Computed values

monoclinic Rb2CaPaSe4 [#10] was studied in r2SCAN+rVV10, where its barycentre of the filled part of the Se 4p band referenced to the valence band edge Ev equals -2.77 eV. rhombohedral MgCrV3S8 [#160] was studied in r2SCAN, where its saturation magnetic polarisation Js equals 0.34 T and its spin polarization ratio at the Fermi level equals 100 %. orthorhombic Fe3Si [#71] was studied in r2SCAN, where its NN Fe–Fe separation equals 2.44 Å and its shortest Fe–Si bond length equals 2.46 Å. Within r2SCAN, ScTaSbO6 [P42nm] is found to have an EFG Vzz (Sc) of 2.52 ×10²¹ V/m², an asymmetry parameter of the electric field gradient at Sc of 0.15, a size of the Sc NMR quadrupolar coupling CQ of 13.4 MHz, a highest Sc NQR frequency of 2.87 MHz, an EFG Vzz (Ta) of -19.7 ×10²¹ V/m² and an asymmetry parameter of the electric field gradient at Ta of 0.46. tetragonal Pd2InO4 [#88] was studied in r2SCAN, where its 4d-projected electron count per Pd site in the occupied bands equals 8.4, its centre of gravity of the occupied Pd 4d states with respect to the Fermi energy equals -2.89 eV, its 5s-projected electron count per In site in the occupied bands equals 0.6, its centre of gravity of the occupied In 5s states with respect to the Fermi energy equals -5.08 eV, its 5p-projected electron count per In site in the occupied bands equals 0.7 and its centre of gravity of the occupied In 5p states with respect to the Fermi energy equals -4.09 eV. Within r2SCAN, orthorhombic Y6Zn5Sn [#65] is found to have an imaginary dielectric function ε2 (interband only) at 0.5 eV of 31, an imaginary dielectric function ε2 (interband only) at 0.75 eV of 11, an imaginary dielectric function ε2 (interband only) at 1 eV of 12, an imaginary dielectric function ε2 (interband only) at 1.25 eV of 23, an imaginary dielectric function ε2 (interband only) at 1.5 eV of 27 and an imaginary dielectric function ε2 (interband only) at 2 eV of 22. Within r2SCAN+rVV10, orthorhombic BiO(NO3) [#54] is found to have an electron effective mass me* along the c direction of 0.97 m_0, an effective electron mass in the b direction of 2.3 m_0 and an electron effective mass along a of 2.9 m_0. monoclinic Ca2Pd2Sn3 [#12] was studied in r2SCAN, where its Ca 3d partial density of states at the Fermi level per eV per Ca atom equals 0.39, its Pd 4d partial density of states at the Fermi level per eV per Pd atom equals 0.18, its Sn 5s partial density of states at the Fermi level per eV per Sn atom equals 0.053 and its Sn 5p partial density of states at the Fermi level per eV per Sn atom equals 0.40. rhombohedral Ba2Ag15Sn2 [#166] was studied in r2SCAN, where its calculated VBM–CBM gap equals 0.00 eV. orthorhombic RbNa2NpO5 [#71] was studied in r2SCAN, where its E(VB) − E(VB−1) equals 0.17 eV. Within r2SCAN, monoclinic AgBeF3 [#15] is found to have a me* of 0.66 m_0. β-K3AlF6 was studied in r2SCAN, where its shortest Al–F bond length equals 1.78 Å and its shortest K–F bond length equals 2.44 Å. YRhAl3 [Pnma] was studied in r2SCAN, where its formation energy from the elements equals -0.79 eV/atom. Within r2SCAN shifted to the HSE06 gap, monoclinic Na3OsO4 [#13] is found to have a n(0) of 2.06, a high-frequency dielectric constant ε∞ of 4.26, a refractive index n (λ = 589 nm) of 2.22, a double refraction at long wavelengths of 0.211, a birefringence Δn at 589 nm of 0.335 and a reciprocal dispersive power of 5.6. orthorhombic LaPdSn2 [#63] was studied in r2SCAN, where its reflectivity for light of wavelength 450 nm equals 47 %, its reflectivity for light of wavelength 550 nm equals 48 %, its reflectivity for light of wavelength 633 nm equals 50 % and its reflectivity for light of wavelength 650 nm equals 51 %. rhombohedral Ba3Sc4O9 [#148] was studied in HSE06, where its calculated direct gap Eg^dir equals 5.33 eV and its calculated band gap with SOC equals 5.09 eV.